Calculated properties

orthorhombic Al4RhNiIr [Amm2] was studied in HSE12s, where its mean atomic volume equals 14.1 Å^3/atom.
Within r2SCAN, monoclinic BiHfCaSrO6 [Cm] is found to have a mean atomic volume of 14.2 Å^3/atom.